DFT results

| Crystal | System | Functional | Remark | Result |
|---|---|---|---|---|
| antipolar orthorhombic (Pbca) ZrO2 with Nb on 12.5% of the cation sites and N on 6.25% of the anion sites | stress-free, one quasi-random Zr28Nb4O60N4 cell | r²SCAN+rVV10 | - | effective coordination number of Nb 6.6; mean bond length of Nb 2.077 Å; effective coordination number of Zr 6.8; mean bond length of Zr 2.150 Å; effective coordination number of N 3.8; mean bond length of N 2.104 Å |
| polar orthorhombic (Pca21) ZrO2 with Mg on 3.12% of the cation sites and Nb on 6.25% of the cation sites | stress-free, one quasi-random Zr29Nb2MgO64 cell | r²SCAN+rVV10 | - | effective coordination number of Nb 6.5; mean bond length of Nb 2.044 Å; effective coordination number of Zr 6.7; mean bond length of Zr 2.143 Å; effective coordination number of Mg 6.3; mean bond length of Mg 2.163 Å |
| tetragonal (P42/nmc) Hf0.5Zr0.5O2 with Sc on 12.5% of the cation sites and Nb on 12.5% of the cation sites | stress-free, one quasi-random Hf12Zr12Sc4Nb4O64 cell | r²SCAN+rVV10 | - | effective coordination number of Nb 4.8; mean bond length of Nb 1.950 Å; effective coordination number of O 3.1; mean bond length of O 2.115 Å |
| perovskite KNbO3 | (001) film at -2% biaxial strain, space group P4mm | r²SCAN+rVV10 | not checked against measurements | effective coordination number of Nb 5.3; largest displacement of Nb from its ideal site 0.21 Å; largest displacement of O from its ideal site 0.01 Å |
| Gd,Nb co-doped antipolar orthorhombic Pbca Hf<sub>0.5</sub>Zr<sub>0.5</sub>O<sub>2</sub> with 12.5% Gd and 12.5% Nb on the cation sites | fully relaxed Hf<sub>12</sub>Zr<sub>12</sub>Gd<sub>4</sub>Nb<sub>4</sub>O<sub>64</sub> supercell, one special quasi-random structure | r²SCAN+rVV10 | - | effective coordination number of Nb 6.5; mean bond length of Nb 2.047 Å; effective coordination number of O 3.3; mean bond length of O 2.136 Å |
| Nb,N-codoped monoclinic HfO<sub>2</sub> (P21/c) with Nb on 6.25% of cation sites and N on 3.12% of anion sites | fully relaxed Hf<sub>30</sub>Nb<sub>2</sub>O<sub>62</sub>N<sub>2</sub> supercell, one special quasi-random structure | r²SCAN+rVV10 | - | effective coordination number of Nb 6.3; mean bond length of Nb 2.054 Å; effective coordination number of Hf 6.7; mean bond length of Hf 2.126 Å; effective coordination number of O 3.4; mean bond length of O 2.123 Å |
| Hf<sub>0.5</sub>Zr<sub>0.5</sub>O<sub>2</sub>:(La,Nb) in the polar Pca2₁ phase, on 12.5% and 12.5% of cation sites respectively | fully relaxed Hf<sub>12</sub>Zr<sub>12</sub>La<sub>4</sub>Nb<sub>4</sub>O<sub>64</sub> supercell, one special quasi-random structure | r²SCAN+rVV10 | - | effective coordination number of Nb 5.9; mean bond length of Nb 2.017 Å; effective coordination number of O 3.1; mean bond length of O 2.132 Å |
| HfO<sub>2</sub>:(Nb,N) in the polar Pca2₁ phase, 12.5% cation-site Nb and 6.25% anion-site N | fully relaxed Hf<sub>28</sub>Nb<sub>4</sub>O<sub>60</sub>N<sub>4</sub> supercell, one special quasi-random structure | r²SCAN+rVV10 | - | effective coordination number of Nb 6.5; mean bond length of Nb 2.070 Å; effective coordination number of Hf 6.8; mean bond length of Hf 2.132 Å; effective coordination number of O 3.4; mean bond length of O 2.124 Å |
| (Nb, N)-codoped ZrO<sub>2</sub> in the antipolar Pbca structure (3.12% cation and 1.56% anion substitution, respectively) | fully relaxed Zr<sub>31</sub>NbO<sub>63</sub>N supercell, one special quasi-random structure | r²SCAN+rVV10 | - | effective coordination number of Nb 5.8; mean bond length of Nb 2.050 Å; effective coordination number of Zr 6.8; mean bond length of Zr 2.150 Å; effective coordination number of O 3.5; mean bond length of O 2.147 Å |